Ge₃Cl₈ in F4̄3c, at 6 GPa by HSE06+D3(BJ) => calculated band gap E_g 5.1 eV